formula, symmetry, case, theory, remark, average electron effective mass [m₀]
ordered Sc0.6In0.4N, R-3m, "ε_[0001] = -2%, uniaxial", PBEsol, -, 0.39
Al2GaF9, P4/mmm, -, mBJ, -, 0.77
Be2MgZn2O5, Cm, +1.5% biaxial strain in the (001) plane, PBEsol, -, 0.35
SnTi2Ba3O9, Cmmm, +2.25% [010]/[100] shear strain, PBE+U, doubtful, 1.44